[PBE0-D3(BJ)//ωB97X-D3(BJ)] gas-phase ion-pair formation e⁻ + Mg(SiMe3)2 → Mg(SiMe3)⁺ + SiMe3⁻ + e⁻ (remark: not checked against measurements): thermochemical reaction threshold ΔE(0 K) = 7.25 eV
[r²SCAN-D4/SMD//B3LYP-D4] the aqueous cleavage of the Si-H bond of SiH(SiH3)2-H (a cluster model of silicon) by HF, 6 further explicit waters, etchant at 1 mol/L, associative path (remark: this method missed its lab check): free energy of the pre-reaction complex with respect to the isolated reactants at 25 °C = 29.5 kJ/mol, G_rel of the 1st TS (Si–F formation with 2-fold H transfer, 25 °C, separated reactants as reference) = 77.0 kJ/mol, Gibbs energy of the addition intermediate at 25 °C measured from the isolated reactants = 69.4 kJ/mol, Gibbs free energy ΔG at 25 °C of the second transition state, in which the Si–H bond breaks and hydrogen is transferred, referenced to infinitely separated reactants = 72.2 kJ/mol, relative Gibbs energy of the post-reaction complex (25 °C, separated reactants as zero) = -18.9 kJ/mol
[PBE0-D3(BJ)/SMD//B3LYP-D4] the aqueous cleavage of the Ge-O bond of GeCl(OH)2-OGeH3 (a cluster model of GeO2) by H3PO4, 3 further explicit waters, etchant at 1 mol/L, associative path (remark: this method missed its lab check; the change with temperature is unreliable): base-10 logarithm of the per-bond Eyring rate in s⁻¹ at 80 °C and an etchant concentration of 1 mol L⁻¹ = 7.4, base-10 logarithm of the per-bond Eyring rate in s⁻¹ at 160 °C and an etchant concentration of 1 mol L⁻¹ = 6.3
[PBEsol on r²SCAN+rVV10 geometries] 5-cation-layer free-standing R3 HfO₂(111) slab, indexed on a 5.1 × 5.1 × 5.1 Å cell, with 2 × (O replaced by NH) on each face per 44 Å² cell, faces named by its polarization as cut (remark: not checked against measurements; the film left that phase as it relaxed, and what it became depends on the search): area-normalized excess energy ΔE/2A (average of both faces, relative to the crystal and free NH₃ and H₂O at 0 K) = 1.639 J/m2, energy with respect to the bulk monoclinic (P21/c) phase and isolated NH₃ and H₂O molecules at 0 K = 643.2 meV per cation
[transition-state theory on r²SCAN+rVV10] 3C-SiC(001) (2×1), H-covered apart from the site, reaction CH3Cl(g) → CH3* + Cl* (dissociative adsorption) at the two atoms of one dimer (bare Si and bare Si), 1.52 nm² simulation cell (remark: this method missed its lab check on barriers): log10 of the gas-surface reaction rate in s⁻¹ per free site at a reactant gas pressure of 1 Torr and 1100 °C = 4.2, log10 of the gas-surface reaction rate in s⁻¹ per free site at a reactant gas pressure of 1 Torr and 1350 °C = 4.2, log10 of the gas-surface reaction rate in s⁻¹ per free site at a reactant gas pressure of 1 Torr and 1600 °C = 4.2, lg(k/s⁻¹), adsorbed state → TS, at 1100 °C = 12.2, lg(k/s⁻¹), adsorbed state → TS, at 1350 °C = 12.4, lg(k/s⁻¹), adsorbed state → TS, at 1600 °C = 12.6
[r2SCAN] hexagonal La2O3 (space group P-3m1), Al on La's site next to a vacancy of La, charge -3, C1 but nearly Cs symmetry, local vibrational mode: the 4th highest of 4, mainly a stretch of O-Al: modal KE fraction (O neighbour, 1.82 Å from defect Al) = 0.41, mode kinetic energy fraction on the defect Al = 0.26, modal KE fraction (O neighbour, 1.81 Å from defect Al) = 0.14, modal KE fraction (O neighbour, 1.79 Å from defect Al) = 0.03, inclination to the c axis of the motion of the aluminum atom in the defect = 43 degrees
[ωB97X-D3(BJ)] gaseous NbCl5(SMe2)⁻, doublet, anion of: pentachloro(dimethyl sulfide)niobium: Hirshfeld charge of the niobium atom = 0.52 e, lowest Hirshfeld partial charge on any Cl atom = -0.35 e, most positive stockholder (Hirshfeld) charge of any Cl atom = -0.28 e, Hirshfeld charge on the SMe₂ ligand = 0.07 e, Hirshfeld spin density on Nb = 0.79, minimum Cl atomic spin population (Hirshfeld) = 0.00
[r²SCAN+rVV10//rev-vdW-DF2] CH₂CH(ads) → CH₂C(ads) + H(ads) on the Rh(100) surface (remark: the same calculation in rev-vdW-DF2 missed its lab check): intrinsic activation energy of the surface step, from the adsorbed reactant = 0.42 eV
[r²SCAN molecular dynamics] β-Si3N4(0001) with 6.0 F and 6.0 NH per nm², one impact of a neutral 50 eV Ar atom, incident along the normal, on a line that passes 0.15 Å from H 0.7 Å above the top and 0.52 Å from N 0.2 Å below the top, slab at 0 K (remark: one trajectory, not a mean): Ar projectile depth at deepest penetration (from the topmost host atom, positive downward) = 1.03 angstrom, distance of closest approach between the projectile and any F atom = 2.13 angstrom, distance of closest approach between the projectile and any H atom = 1.26 angstrom, distance of closest approach between the projectile and any N atom = 1.62 angstrom, distance of closest approach between the projectile and any Si atom = 1.87 angstrom, energy of the most energetic Si recoil in the target = 2.39 eV
[PBEsol] beryllium and germanium co-doped zinc blende AlN, 4.17 at.% Be and 4.17 at.% Ge on the cation sublattice, zero stress, one Al₄₄Be₂Ge₂N₄₈ special quasirandom structure (SQS) (remark: not checked against measurements): lattice constant a = 4.365 angstrom
[r²SCAN-D4//ωB97X-D3(BJ)] gaseous Mn(CF3)(CO)5, name: pentacarbonyl(trifluoromethyl)manganese (remark: not checked against measurements): adiabatic electron affinity (AEA) with the anion as a loose complex of fragments = 1.25 eV, vertical detachment energy (VDE) of the anion as a loosely bound fragment complex = 3.19 eV
[LAK on r²SCAN geometries] a-In–Ga–Zn–O with cation ratio In:Ga:Zn = 5:1:6, H atom (of a hydroxyl; nearest O at 0.981 and 1.87 Å; its O has Zn at 2.02 Å (which has 4 O), Zn at 2.04 Å (5 O), In at 2.42 Å (5 O)) at interstitial H (charge -1; as a hydroxyl; nearest metals Zn at 2.3 Å, Zn at 2.6 Å, In at 2.7 Å, In at 2.9 Å and In at 2.9 Å) (remark: such values missed their lab check, which had only other elements; a learned potential made the glass; it may ionize in a larger cell; metals trap two of the electrons, and in HSE06 such forms are almost never as stable as charge +1; includes a lasting rearrangement of the glass): NQCC C_Q for ²H = 0.246 MHz, EFG asymmetry parameter η = 0.07
[optB88-vdW//rev-vdW-DF2] Ir(CH₂CHCH₂) adsorbed on Si-terminated IrSi(011) (axes b < a < c) carrying 2.5 preadsorbed Cl per nm², periodic surface cell of 1.57 square nanometres (remark: the same calculation in rev-vdW-DF2 missed its lab check on clean surfaces): formation energy (reference species: Ir(s), CH₄(g), H₂(g)) = 2.06 eV, adsorption energy relative to that on the clean surface (positive = destabilized) = -0.29 eV
[ωB97X-D3(BJ)] gaseous MoO2(NH2)(iPr-amd)⁺, doublet, cation of: amido(N,N'-diisopropylacetamidinato)dioxomolybdenum: Mo–O distance (center to ligand) = 1.665 angstrom, shortest Mo–N bond length (central atom to ligand) = 1.916 angstrom, maximum Mo–N distance (central atom to ligand) = 2.273 angstrom, smallest nitrogen–molybdenum–nitrogen angle = 56 degrees, largest nitrogen–molybdenum–nitrogen bond angle = 150 degrees, narrowest N–Mo–O angle = 89 degrees
[HSE06] ordered Hf₀.₅Zr₀.₅O₂ (space group Pc), defect pair of substitutional Y on the Zr site and substitutional W on the Hf site, chemically ordered alloy, most stable configuration at every charge state (remark: the supercell may bias an open shell's anisotropy; it may have changed its form; not checked against measurements): (0/-1) charge transition level above the VBM at +2% biaxial strain in the (001) plane = 3.733 eV
[r²SCAN+rVV10] α-cristobalite SiO₂(101) surface with 4.9 single silanol groups per nm², band of the O-H stretch of weakly hydrogen-bonded OH bonded to Si (the lower in wavenumber of 2 such; one mode per cell) at the reacting site before the step O-SiMe3* + SiCl4 → O-SiCl3* + SiMe3Cl (earlier: SiMe3(NMe2) binds at O-H and loses NMe2 as HNMe2), slab model with a cell area of 1.6 nm² (remark: such values missed their lab check in r2SCAN+rVV10): harmonic vibrational frequency = 3696 1/cm, harmonic wavenumber after deuteration (H → D) = 2692 1/cm